Calculated properties

Q: What does r²SCAN give for the δ-TiN(110) surface (film 4.5 angstroms in thickness)?
A: The surface energy per unit area is 3.1 J/m^2.

Q: What does PBE give for the ordered InP0.8As0.2(100) surface in Imm2, No. 44 (film 6.4 angstroms in thickness)?
A: The computed bandgap energy is 0.7 eV.

Task: estimate the PBEsol result for the hexagonal ZnTe(11-20) surface in P63mc, No. 186 (film 8.5 angstroms in thickness).
Answer: surface energy per unit area 0.3 J/m^2
Measurements on ZnTe (F-43m) find a surface energy of 0.56 J/m² ((110) face, fracture energy, fracture experiments).

Task: estimate the PBE+D3 result for the ordered Mg0.5Zn0.5Te(11-20) surface in P3m1, No. 156 (film 6.6 angstroms in thickness).
Answer: valence band maximum below the vacuum level 5.5 eV

Task: estimate the LDA result for PtTiSe2Te2 in Pm, No. 6 (remark: doubtful: it includes the strain energy of another functional's geometry).
Answer: formation energy per atom -0.6 eV atom⁻¹

Task: estimate the r²SCAN0 result for Ba4Si3GeO12 in P1.
Answer: computed bandgap energy 7.1 eV

Q: What does PBE give for substitutional P on the Te site in TeSe5 in C2, No. 5 (+1.5% biaxial strain in the (010) plane (indexed on the ordered cell), 1 in 6) (remark: doubtful: it includes the strain energy of another functional's geometry)?
A: The energy of substitution is 0.5 eV.

Q: What does LDA give for a 2D slab of SiC in P-6m2, No. 187 (1-layer)?
A: The energy of cleavage is 0.3 J/m^2.